DFT results

When a slab cut parallel to the (100) plane of Ru5Nb3Ti2 (~13 Å thick ({211} of the parent cubic lattice)) is calculated with hybrid DFT (HSE06), the near-Fermi-level density of states (DOS, window half-width ≈ 0.2 eV) is 0.531 states/eV per atom. We ran DFT (r2SCAN) on the (100) surface of CuNi2 (space group C2/c, #15) (9.5 Å thick layer) and found that its near-Fermi-level density of states (DOS, window half-width ≈ 0.2 eV) is 1.108 states/eV per atom, its degree of spin polarisation around EF is -69.40 % and its maximum site-projected spin moment is 0.801 Bohr magnetons.